Simulation summary

chalcopyrite ZGP (I4̄2d, no. 122), Zn-site Pd (PdZn), 1/8 substitution / hybrid DFT (HSE06) / calculated maximum bandgap in the neighbourhood of the Fermi energy 1.238 eV / calculated energy gap between occupied and unoccupied states 0.000 eV; vs experiment: undoped ZnGeP2 (chalcopyrite, I-42d): band gap = 2.2 eV (298 K)
SrPt₂Si (P6₂22, no. 180) / DFT-PBEsol / frequency of the lowest Γ-point optical mode (negative values denote imaginary frequencies) 36.75 1/cm
TiVNi₂Si₄ (I4/mmm, no. 139) / DFT (r2SCAN) / unit cell dimension a 5.305 angstrom / c lattice constant 6.890 angstrom / D_calc 5.627 g/cc / average nearest-neighbour interatomic distance 2.546 angstrom / mean Si–neighbor distance (12 nearest neighbors) 2.582 angstrom
Sc₂ZnAl₂ (P4/mbm, no. 127) / DFT-PBEsol (remark: doubtful) / DOS within ~0.2 eV of E_F 0.400 states/eV per atom
HgCd₂ (I4/mmm, no. 139), (0 0 1) face, film 4.3 angstroms in thickness / TASK / calculated band gap 0.00 eV
RuSn (Pm3̄m, no. 221), neutral Ru vacancy (VRu), 32-atom host supercell, Sn-rich regime / DFT (r2SCAN) / energy of formation 0.16 eV
TaSi₂ (tantalum disilicide) (P3₁12, no. 151), Ta-site Ge (GeTa), 1/9 substitution / DFT-PBEsol (remark: doubtful: the average over energy may be far from the value at the Fermi level itself, and can even change the other way) / DOS within ~0.4 eV of E_F 0.306 states/eV per atom
YScAl₂O₆ (Pmn2₁, no. 31) / DFT-PBEsol (remark: doubtful) / electron effective mass 4.85 m_e
Cd₂HgTe₃ (C2, no. 5) / hybrid DFT (HSE06) / calculated maximum bandgap in the neighbourhood of the Fermi energy 1.184 eV / calculated energy gap between occupied and unoccupied states 1.184 eV
CsRbPdH4 (I-4m2) / DFT (r2SCAN) / K_0 13 GPa
Ti8AlSb2 (C2/m), (110) surface, 11.8 Å film / PET-MAD-S 1.6 (machine-learned potential) / γ_surf 1.99 J/m2
Fe₂CoB₂ (P4/mbm, no. 127), (1 0 1) face, film 5.0 angstroms in thickness / DFT (r2SCAN) / net magnetization 1.35 μB per atom